Computed values

| crystal | space group | method | theoretical electronic band gap [eV] |
|---|---|---|---|
| Zn₃Fe₂O₇ | Cmc2₁, orthorhombic | HSE06 hybrid DFT | 1.55 |